DFT results

crystal  space group  method  remark  net magnetization [μB per atom]
tetragonal Ba2YO4  I4/mmm  r²SCAN  -  0.14
monoclinic LuBi7Sb8O32  C2  r²SCAN  -  0.00
triclinic Ba8Ge7O20(CO4)  P1  HSE  -  0.00
β-gallium(III) selenide  Cc  r2SCANh  -  0.00
monoclinic barium trimolybdate  P21/c  r²SCAN  -  0.00
CeRu3B2  P6/mmm  r²SCAN  -  0.00
hexagonal ZnWN2  P63mc  r2SCAN+rVV10  -  0.00
rhombohedral Fe4CoAl2  R-3m  r²SCAN  -  1.54
Hf24SnSi15  Imm2  r²SCAN  -  0.00
trigonal Li3Cu4Si2  P-3m1  r²SCAN  -  0.00
tetragonal Pr2Zn  I4/mmm  r²SCAN  4f moments left out  0.26
V6O13  C2/m  r2SCAN+U+rVV10  the magnetic order is undecided  0.21
trigonal Ge2As2Se5  P-3m1  r²SCAN  -  0.00
ScCu3Al2  P63/mmc  r²SCAN  -  0.00
Ag7Al2  P-3m1  r²SCAN  -  0.00
Al3SiCN3  P3m1  r²SCAN  -  0.00
tetragonal Ag6MgS4  P42/nmc  r²SCAN  -  0.00
monoclinic Ba2W2N5  C2/m  r²SCAN  -  0.00
Ba4P3  Pbam  r2SCAN+rVV10  -  0.00
tetragonal W2CuAl5  P-4m2  r2SCAN+rVV10  -  0.00
TlCu3Se2  C2/m  r2SCANh  -  0.00
tetragonal NiRhAl2  P4/mmm  r²SCAN  -  0.00
hexagonal U2PtAl3  P63/mmc  r²SCAN  -  0.72
tetragonal ordered Al2Sn0.125Si0.875Se  I-4  r2SCANh  -  0.00